DFT results

According to r2SCAN meta-GGA, rhombohedral Cd4HgSTe4 (R3m) has a mean electron mass of 0.06 m_e.
According to r2SCAN+D3(BJ), a sheet of monoclinic Ga2SeTe (C2/m) (number of layers: 1) has a mean electron mass of 0.21 m_e.
At the r2SCAN+D3(BJ) level, Hf2Pt3S7Se3 (Cm) (remark: doubtful) shows a mean electron mass of 0.84 m_e.
According to r2SCAN meta-GGA, rhombohedral IrLu6O12 (R-3) (remark: doubtful) has a mean electron mass of 1.74 m_e.
According to SCAN+rVV10, orthorhombic As2Ba2Mg (Cmc21) has a mean electron mass of 0.43 m_e.
At the DFT (PBEsol) level, tetragonal GeN8Zr5 (I-4) shows a mean electron mass of 0.29 m_e.
According to DFT (PBEsol), monoclinic F4KO2OsRb (Cm) has a mean electron mass of 4.26 m_e.
At the r2SCAN+D3(BJ) level, a sheet of monoclinic S3TeW2 (P2/m) (2 ML) shows a mean electron mass of 0.56 m_e.
According to r2SCAN meta-GGA, monoclinic BaLi2SSeSiTe2 (Cm) has a mean electron mass of 0.40 m_e.
According to HISS, a sheet of YGaI4 (C2/m) (1 layer) (remark: doubtful) has a mean electron mass of 0.63 m_e.
At the r2SCAN meta-GGA level, monoclinic FH4Na5 (C2/m) shows a mean electron mass of 0.56 m_e.
According to r2SCAN meta-GGA, Li3AlGa2O6 (C2/m) has a mean electron mass of 0.47 m_e.
According to DFT (PBEsol), orthorhombic Br2Cl2Cs2F2Ge (Fmmm) has a mean electron mass of 0.65 m_e.
At the vdW-DF-C09 level, a sheet of monoclinic CaClO (C2/m) (2 ML) (remark: doubtful) shows a mean electron mass of 0.86 m_e.
At the rev-vdW-DF2 level, SeS3 (P1) shows a mean electron mass of 0.31 m_e.
According to r2SCAN meta-GGA, rhombohedral Ca3N3Si (R-3) has a mean electron mass of 1.53 m_e.